Simulation summary

HSE06 hybrid DFT run on PtGdSi, thin film exposing the (110) face, thickness ≈ 7 Å, Au substituted for the outermost Pt finished: total magnetic moment per atom = 2.46 μ_B/atom
r²SCAN+D3(BJ) run on ZrI2Cl (Ama2, No. 40), Ta_Zr center, 1-in-8 replacement (remark: doubtful) finished: N(E) within ~0.4 eV of EF = 0.463 states/eV per atom
r2SCAN meta-GGA run on PbNiSr3O6 (R-3c, No. 167), S_O center, 1-in-24 replacement finished: total spin moment per cell = 8 Bohr magnetons, max. atomic spin moment ms = 1.628 Bohr magnetons
r2SCAN meta-GGA run on ordered Hf0.375Zr0.5Ti0.125N (R-3m, No. 166), Se_N center (next to 3 Hf and 3 Zr), 1-in-16 replacement finished: N(E) within ~0.4 eV of EF = 0.342 states/eV per atom
r²SCAN+rVV10 run on Y2Cu2O2SeS (Imma) (remark: doubtful: it includes the strain energy of another functional's geometry) finished: excess enthalpy over a mechanical mixture of P4/nmm YCuOSe and P4/nmm YCuOS = 3.753 meV/atom
HSE06 hybrid DFT run on HfTeSe4, atomically thin sheet finished: valence band maximum below the vacuum level = 5.95 eV
DFT (PBEsol) run on Cr2La3N6 (I4/mmm, No. 139), (101) surface, 11.2 Å slab finished: N(E) within ~0.2 eV of EF = 0.468 states/eV per atom, spin polarization P close to the Fermi level = 27.77 %
BEEF-vdW run on SnFeRuZr (F-43m, No. 216), (110) surface, 11.1 Å slab finished: calculated bandgap = 0.00 eV
DFT (PBEsol) run on yttrium orthotantalate (Pmn2_1, No. 31), (100) surface, 5.3 Å slab finished: valence band maximum below the vacuum level = 6.11 eV
DFT (PBEsol) run on V3InC2 (P63/mmc), neutral In-on-V antisite (3-fold site), 48-atom cell finished: N(E) within ~0.4 eV of EF = 0.594 states/eV per atom
HSE12 run on AlGa2AsSb2 (Pm, No. 6), In_Ga center (site 1 of 4), 1-in-8 replacement finished: calculated widest band gap in the vicinity of the Fermi level = 0.788 eV, calculated HOMO-LUMO gap = 0.788 eV
DFT-LDA run on ordered AlP0.2Sb0.8 (R3m, No. 160) (remark: doubtful: the gap is so narrow that the bands may be inverted) finished: average electron effective mass = 0.13 m_e
vdW-DF3-opt1 run on ZnCd5Te6 (I222, No. 23), Se_Te center (next to 3 Cd and 1 Zn), 1-in-12 replacement (remark: doubtful: it includes the strain energy of another functional's geometry) finished: substitution energy E_sub = -0.30 eV
HSE06 hybrid DFT run on Ga5Cu6Sc3 (C2/m, No. 12), neutral V_Sc center (12-fold site), 28 atoms per supercell, pure elements as reference (remark: doubtful: it includes the strain energy of another functional's geometry) finished: E_form = 2.91 eV
HSE06 hybrid DFT run on chalcopyrite ZnSnP2 (I-42d), Pd substituting for Sn, 1 in 8 finished: calculated widest band gap in the vicinity of the Fermi level = 0.893 eV, calculated HOMO-LUMO gap = 0.000 eV [observed: undoped ZnSnP2 (chalcopyrite, I-42d): band gap = 1.66 eV (at Γ)]
DFT (PBEsol) run on SnNiPdTi (F-43m, No. 216) finished: N(E) within ~0.4 eV of EF = 0.671 states/eV per atom
r²SCAN+rVV10 run on CoAgCl3 (Cmc2_1, No. 36) (remark: not the ground state) finished: average electron effective mass = 4.21 m_e
HSEsol run on Al3Rh2Mn (P4/mmm, No. 123), (101) surface, 11.2 Å slab (remark: doubtful) finished: electron work function = 3.98 eV
r2SCAN meta-GGA run on Cu2PrSi2 (I4/mmm, No. 139) finished: N(E) within ~0.2 eV of EF = 0.624 states/eV per atom, spin polarization P close to the Fermi level = 56.63 %, max. atomic spin moment ms = 2.052 Bohr magnetons [observed: ordered moment = 2.51 μB (for Pr)]
HSE12s run on manganese aluminum (Pm-3m, No. 221), (110) surface, 18.5 Å slab finished: total magnetic moment per atom = 1.91 μ_B/atom
r²SCAN+D3(BJ) run on Al2Si2P3Br3 (P31m, No. 157) finished: E_form = -0.51 eV per atom
DFT (PBEsol) run on tricobalt boride (Pnma, No. 62), (100) surface, 12.7 Å slab finished: surface energy γ = 3.24 J m⁻²
r2SCAN meta-GGA run on AlIrTa (P-62m, No. 189), neutral Al_Ta center, 27 atoms per supercell, pure elements as reference finished: E_form = -0.12 eV
DFT (PBEsol) run on Mo5WN6 (R32, No. 155), Zr_Mo center (site 1 of 3), 1-in-20 replacement finished: substitution energy E_sub = -2.81 eV
MACE-MPA-0 (machine-learned potential) run on VHfO4 (Pmmm, No. 47) finished: G_Hill = 80.02 GPa, modulus of elasticity (Hill average) = 212.4 GPa, Poisson's ratio from the Hill-averaged bulk and shear moduli = 0.327, longitudinal wave velocity of the polycrystalline aggregate = 6.683 km/s, vt (polycrystal) = 3.387 km/s, Debye temperature derived from elastic moduli = 498.7 K
HISS run on GaZn3La4 (R-3m, No. 166), (11-20) surface, 13.1 Å slab finished: calculated bandgap = 0.00 eV
r²SCAN+D3(BJ) run on Sr2GeO4 (P21/c), Sn substituting for Ge, 1 in 4 (remark: doubtful: it includes the strain energy of another functional's geometry) finished: substitution energy E_sub = 1.55 eV
DFT (PBEsol) run on Ga3PdNi2Mg3 (P-6, No. 174) finished: N(E) within ~0.4 eV of EF = 0.446 states/eV per atom, excess enthalpy over a mechanical mixture of P-62m MgPdGa and P-62m MgNiGa = -9.162 meV/atom
AM05 run on Ni4SrO8 (R-3m, No. 166) finished: N(E) within ~0.4 eV of EF = 0.687 states/eV per atom, spin polarization P close to the Fermi level = 41.82 %, max. atomic spin moment ms = 0.873 Bohr magnetons
DFT (PBEsol) run on Pt2AgS3 (P-3m1) finished: G_Hill = 25.15 GPa, modulus of elasticity (Hill average) = 67.95 GPa, C11 = 143.3 GPa, C12 = 62.96 GPa, C13 = 54.21 GPa, C33 = 84.19 GPa
HSE06 hybrid DFT run on Sc3CAs (Cmcm), La substituting for Sc (14-fold site), 8.33% La finished: N(E) within ~0.4 eV of EF = 0.572 states/eV per atom
optB86b-vdW run on Mo3S5Te (Cm), sheet, 1 layer (remark: doubtful) finished: EA = 3.79 eV